Ir [Fm-3m], free-standing 4 nm thick (111) film, 18 atomic layers, 300 K, current along [10-1]
functional: r²SCAN
remark: not checked against measurements; a lower magnetic state may have been missed
ballistic conductance per unit width for a Fermi level shift of -0.2 eV: 89.4 G₀/nm
ballistic conductance per unit width for a Fermi level shift of -0.1 eV: 89.7 G₀/nm
ballistic conductance per unit width for a Fermi level shift of +0.1 eV: 89.0 G₀/nm
ballistic conductance per unit width for a Fermi level shift of +0.2 eV: 89.7 G₀/nm